{"compound": "ordered ZrMo1.5W0.5O8", "space_group": "P1, triclinic", "method": "r2SCAN", "mean distance from W to its 5 nearest neighbours [Å]": 1.884}
{"compound": "ordered RhMo0.5W0.5O5", "space_group": "Pmm2, orthorhombic", "method": "r2SCAN", "mean distance from W to its 5 nearest neighbours [Å]": 1.903}